First-principles data

- In2GaAl3Sb6 (P2), point defect Sn_In, site fraction 1/4: DFT-r2SCAN unit-cell edge length a 6.319 Å, unit cell dimension b 6.335 Å, lattice constant c 9.932 Å, mean dopant–neighbour distance over the 4 closest atoms 2.883 Å, ΔV_atom/V_atom 0.890 %
- Pu (Fddd): DFT-r2SCAN unit-cell edge length a 3.614 Å, unit cell dimension b 5.574 Å, lattice constant c 6.863 Å, volumetric mass density 23.45 g/cm^3, mean NN distance 2.388 Å, separation of the closest pair of atoms 2.388 Å; vs experiment: density = 17.14 g/cm³ (γ, face-centered orthorhombic)
- CdI2-type TiTe2, point defect Al_Ti, site fraction 1/9: r2SCAN+D3(BJ) unit-cell edge length a 3.806 Å, lattice constant c 6.520 Å, mean dopant–neighbour distance over the 6 closest atoms 2.763 Å, ΔV_atom/V_atom 0.924 %
- HfMn4Ga (F-43m): DFT-r2SCAN (remark: doubtful: the cell may not be fully relaxed) unit-cell edge length a 6.796 Å
- Sr5Bi2O2 (P4/mmm), Ca substituting for Sr (14-fold site), 1 in 20: DFT-r2SCAN unit-cell edge length a 5.083 Å, lattice constant c 10.01 Å, mean dopant–neighbour distance over the 2 closest atoms 2.269 Å, ΔV_atom/V_atom -0.758 %
- SrCuCrS3 (P2_1/m), point defect F_S (next to 3 Cr), doped with 16.7% fluorine: DFT-r2SCAN unit-cell edge length a 7.335 Å, unit cell dimension b 3.851 Å, lattice constant c 8.296 Å, mean dopant–neighbour distance over the 3 closest atoms 2.320 Å, ΔV_atom/V_atom -2.390 %
- CuAl2O4 spinel, point defect B_Al, site fraction 1/16: DFT-r2SCAN unit-cell edge length a 8.057 Å, ΔV_atom/V_atom -0.561 %
- C38-type MnAlGe, point defect Cr_Mn, site fraction 1/8: DFT-r2SCAN unit-cell edge length a 3.861 Å, lattice constant c 5.972 Å, mean dopant–neighbour distance over the 12 closest atoms 2.643 Å, ΔV_atom/V_atom 0.057 %
- CaCoSb2 (P4/nmm): DFT-r2SCAN unit-cell edge length a 4.331 Å, lattice constant c 10.01 Å, volumetric mass density 6.062 g/cm^3, mean NN distance 2.835 Å, separation of the closest pair of atoms 2.507 Å
- La2PdZn4Ga3 (P-4m2): DFT-r2SCAN unit-cell edge length a 4.380 Å, lattice constant c 10.15 Å
- Li2CuO2 (C2/m): DFT-r2SCAN unit-cell edge length a 6.314 Å, unit cell dimension b 2.824 Å, lattice constant c 5.254 Å
- MgSc2Br6 (C2/m): r2SCAN+D3(BJ) unit-cell edge length a 14.42 Å, unit cell dimension b 3.751 Å, lattice constant c 9.183 Å
- Ca2ScPd3As4 (P-4m2): DFT-r2SCAN unit-cell edge length a 4.243 Å, lattice constant c 11.06 Å
- fcc Cu, point defect Be_Cu, doped with 6.25% beryllium: DFT-r2SCAN unit-cell edge length a 3.558 Å, mean dopant–neighbour distance over the 12 closest atoms 2.488 Å, ΔV_atom/V_atom -1.502 %
- LaY2In3Te6 (C2/m), point defect Bi_Te (site 2 of 2), site fraction 1/18: DFT-r2SCAN unit-cell edge length a 7.779 Å, unit cell dimension b 13.46 Å, lattice constant c 8.405 Å, mean dopant–neighbour distance over the 6 closest atoms 3.198 Å, ΔV_atom/V_atom -0.972 %
- LaTl2P2S7 (C2/m): DFT-r2SCAN unit-cell edge length a 20.82 Å, unit cell dimension b 6.687 Å, lattice constant c 9.671 Å